First-principles data

tetragonal BaCa<sub>4</sub>Co<sub>2</sub>N<sub>4</sub> (P4/ncc) / r2SCAN / effective hole mass parallel to the ab plane 22 m0